baddeleyite-type hafnia, Ti interstitial defect (Tiᵢ), overall spin moment 0 μB when the defect charge is +4, 1 μB when it is +3 by DFT-r2SCAN (remark: such barriers missed their lab check, and real ones can be far lower) => Marcus capture barrier (electron capture at charge +4) 0.65 eV